Simulation summary

crystal; space group; method; remark; result
CsLiSe; P4/nmm; PBEsol; -; "harmonic mean of the directional hole effective masses 0.918 m₀; polycrystalline shear modulus in the Voigt-Reuss-Hill approximation 13.03 GPa; Young's modulus (Voigt–Reuss–Hill average) 32.26 GPa; elastic modulus C11 41.08 GPa; elastic modulus C12 10.06 GPa"
SrCa2N2; P-3m1; HLE17; -; harmonic mean of the directional hole effective masses 1.775 m₀
CsIrSe2; R-3m; mBJ; -; harmonic mean of the directional hole effective masses 0.781 m₀
YScV2O8; I-4m2; PBEsol; doubtful; harmonic mean of the directional hole effective masses 4.169 m₀
Mg2VO4; C2/m; HISS; doubtful; harmonic mean of the directional hole effective masses 2.072 m₀
GaAl5N6; P31m; LDA; -; harmonic mean of the directional hole effective masses 0.702 m₀
AgCuCdGeS4; I-4; r²SCAN+rVV10; -; harmonic mean of the directional hole effective masses 0.364 m₀
Cs2MnCl5Br; I4mm; r2SCAN; doubtful; harmonic mean of the directional hole effective masses 1.600 m₀
BeZnGe2As4; I-4; WC; -; harmonic mean of the directional hole effective masses 0.119 m₀
Ba3SSe2; Immm; r2SCAN; -; "harmonic mean of the directional hole effective masses 0.565 m₀; polycrystalline shear modulus in the Voigt-Reuss-Hill approximation 23.84 GPa; Young's modulus (Voigt–Reuss–Hill average) 59.86 GPa; Poisson's ratio (Hill) 0.256; longitudinal sound velocity vl (polycrystalline) 3.932 km s⁻¹"
ordered Mg0.2Cd0.4Zn0.4Te; Imm2; PBEsol; -; "harmonic mean of the directional hole effective masses 0.212 m₀; polycrystalline shear modulus in the Voigt-Reuss-Hill approximation 16.32 GPa; Young's modulus (Voigt–Reuss–Hill average) 43.51 GPa; Poisson's ratio (Hill) 0.333; longitudinal sound velocity vl (polycrystalline) 3.477 km s⁻¹"
K4InI3Br2; C2/m; PBEsol; doubtful; harmonic mean of the directional hole effective masses 0.534 m₀
LuScV2O8; I-4; optB88-vdW; -; harmonic mean of the directional hole effective masses 2.027 m₀
CsAuMnTe2; Cmme; PBEsol; "not the ground state; doubtful"; harmonic mean of the directional hole effective masses 0.843 m₀
PbB2O3F2; P31m; rVV10; doubtful; harmonic mean of the directional hole effective masses 1.945 m₀
ScGa2N3; Imm2; AM05; doubtful; harmonic mean of the directional hole effective masses 1.942 m₀
Zr2S3Se; Pm; vdW-DF-cx; -; harmonic mean of the directional hole effective masses 0.658 m₀
CaMgTl2Br5Cl; P1; r2SCAN; doubtful; harmonic mean of the directional hole effective masses 1.599 m₀
ordered MgAu2Se1.5S2.5; P1; PBEsol; doubtful; harmonic mean of the directional hole effective masses 1.045 m₀
CaMgVI6; P312; r²SCAN+D3(BJ); doubtful; harmonic mean of the directional hole effective masses 2.761 m₀
RbInO2; R-3m; PBEsol; doubtful; harmonic mean of the directional hole effective masses 1.315 m₀
magnesium ditantalate; Amm2; HISS; doubtful; harmonic mean of the directional hole effective masses 2.981 m₀
ordered In0.125Ga0.125Al0.75N; P3m1; WC; -; harmonic mean of the directional hole effective masses 0.780 m₀
zinc silicon nitride; P3m1; PBEsol; -; "harmonic mean of the directional hole effective masses 0.635 m₀; polycrystalline shear modulus in the Voigt-Reuss-Hill approximation 94.89 GPa; Young's modulus (Voigt–Reuss–Hill average) 243.2 GPa; elastic modulus C11 321.4 GPa; elastic modulus C12 126.5 GPa"
half-Heusler HfPtGe; F-43m; LDA (VWN); -; harmonic mean of the directional hole effective masses 0.303 m₀
AgMgZnGaS4; I-4; LDA; -; "harmonic mean of the directional hole effective masses 0.538 m₀; ΔH_mix relative to AgZn2GaS4 (I-42m) and AgMg2GaS4 (I-42m) -0.476 meV per atom"
Sr6SSe3Te2; C2/m; PBEsol; -; "harmonic mean of the directional hole effective masses 0.394 m₀; polycrystalline shear modulus in the Voigt-Reuss-Hill approximation 26.78 GPa; Young's modulus (Voigt–Reuss–Hill average) 66.32 GPa; highest Γ-point phonon frequency of the simulation cell 182.9 cm-1; Poisson's ratio (Hill) 0.238; longitudinal sound velocity vl (polycrystalline) 4.097 km s⁻¹"
SrHfNb2O8; P-3m1; TM; doubtful; harmonic mean of the directional hole effective masses 3.221 m₀
Cs2TaOI4Br; I4mm; LDA; doubtful; harmonic mean of the directional hole effective masses 0.771 m₀
ordered AlP0.875As0.125; R3m; PBEsol; -; "harmonic mean of the directional hole effective masses 0.408 m₀; polycrystalline shear modulus in the Voigt-Reuss-Hill approximation 44.88 GPa; Young's modulus (Voigt–Reuss–Hill average) 114.5 GPa; elastic modulus C11 153.6 GPa; elastic modulus C12 55.39 GPa"
ordered Ga0.5Al0.5P0.5Sb0.5; Pmc21; TASK; -; harmonic mean of the directional hole effective masses 0.286 m₀
ScInN2; R-3m; optB88-vdW; -; harmonic mean of the directional hole effective masses 0.427 m₀